Computed values

α-cristobalite SiO2(101) with 4.9 single silanols per nm², Sn atom (in C6H20HfN3O3Sn; bonded to O and 3 N) of the adsorbed product of the step Hf-O-H* + Sn(NMe2)4 → Hf-O-Sn(NMe2)3* + HNMe2 (earlier: HfCl4 binds at O-H and loses Cl as HCl, then H2O replaces the grafted group's Cl with OH, releasing HCl (three times)), coverage 0.61 per nm² by HSE06 ΔSCF on r²SCAN+rVV10 geometries (remark: not checked against measurements; the product may have lower forms) -> core-level Sn 3d5/2 binding-energy shift (relative to Sn bonded to 4 N in gaseous Sn(NMe2)4) 0.94 eV
clean Si(100)-p(2×2) surface with asymmetric dimers, Sn atom (in Cl2Sn; bonded to 2 Cl, and to Si of the surface) of reacted SnCl4 (split into Cl2Sn (on Si) and 2 × Cl (on Si)), coverage 0.85 per nm² by r²SCAN ΔSCF on r²SCAN+rVV10 geometries (remark: not checked against measurements; other products may be lower; less sure, as electrons probably drifted into a level that the hole pulls down) -> ΔBE(Sn 3d5/2) vs. gas-phase SnCl4 (reference Sn bonded to 4 Cl) -3.19 eV, final-state term of ΔBE(Sn 3d5/2) vs. gas-phase SnCl4 (reference Sn bonded to 4 Cl) -2.54 eV